First-principles data

Q: What does rev-vdW-DF2 give for MoO(NH)Cl₄* dissociation to MoOCl₄* + NH* on β-Mo₂N(001) (Mo/N termination)?
A: The length of the breaking Mo-N bond in the transition state is 2.77 Å, the transition-state imaginary-mode wavenumber with immobile slab atoms, sign dropped is 19 cm-1, the net QTAIM charge on the adsorbate in the transition state is -2.73 e and the zero-point energy contribution to the forward activation barrier is -0.03 eV.

Task: estimate the rev-vdW-DF2 result for the reaction MoCpN(CO)2* → MoCp(CO)2* + N* on Mo(110) (remark: the saddle has no imaginary mode on a rigid slab).
Answer: length of the breaking Mo-N bond in the transition state 3.02 Å, net QTAIM charge on the adsorbate in the transition state -2.85 e and zero-point energy contribution to the forward activation barrier -0.05 eV

Q: What does rev-vdW-DF2 give for the reaction Mo(CH3NCH2)(N(CH3)2)3* → Mo(N(CH3)2)3* + CH3NCH2* on Si-terminated tetragonal MoSi2(112) (remark: the saddle has no imaginary mode on a rigid slab; the surface itself rearranges)?
A: The length of the breaking Mo-N bond in the transition state is 2.58 Å, the net QTAIM charge on the adsorbate in the transition state is -1.96 e and the zero-point energy contribution to the forward activation barrier is 0.01 eV.

Task: estimate the rev-vdW-DF2 result for the reaction Mo(CH3C(CH2)(CH3)N)((CH3)3CN)(N(CH3)2)2* → Mo((CH3)3CN)(N(CH3)2)2* + CH3C(CH2)(CH3)N* on Si-terminated Mo3Si(110).
Answer: length of the breaking Mo-N bond in the transition state 2.72 Å, transition-state imaginary-mode wavenumber with immobile slab atoms, sign dropped 124 cm-1, net QTAIM charge on the adsorbate in the transition state -2.52 e and zero-point energy contribution to the forward activation barrier -0.04 eV